| Crystal | Symmetry | Case | Functional | Remark | WF [eV] |
|---|---|---|---|---|---|
| Nb₄N₅ (1 1 0) surface | I4/m | 14.5 Å thick film | r2SCAN+SOC | - | 3.42 |
| AlRu₃Ta₂ (1 0 1) surface | P4/mmm | 8.8 Å thick film | HSE | - | 3.65 |
| Fe₂USi₂ (1 0 0) surface | I4/mmm | 7.8 Å thick film | vdW-DF-cx+SOC | doubtful | 4.52 |
| Ni₂TiSc (1 1 0) surface | P4/mmm | 6.4 Å thick film | GGA-PBEsol | - | 3.70 |
| AlGa₃BAs₅ (1 0 0) surface | Imm2 | 5.8 Å thick film | GGA-PBEsol | doubtful | 4.97 |
| SnIn₅ (101̄0) surface | R32 | 9.9 Å thick film | BEEF-vdW | - | 4.12 |
| Ag₂Ca₃Ba₂ (1 1 0) surface | C2/m | 8.4 Å thick film | r2SCAN+SOC | - | 2.52 |
| InMg₂Ba₆ (1 0 0) surface | Fmmm | 12.1 Å thick film | GGA-PBEsol | - | 2.58 |
| Au₆Pd₂Ta (0 0 1) surface | C2/m | 12.2 Å thick film | r²SCAN | - | 4.89 |
| RhTa₄ (1 1 0) surface | I4/m | 5.0 Å thick film | HSE12+SOC | - | 4.05 |
| HfNiAs₂ (0 0 1) surface | Pnma | 19.4 Å thick film | r²SCAN | - | 4.84 |
| NiZrSi (0 0 1) surface | P4/nmm | 19.0 Å thick film | WC | - | 3.06 |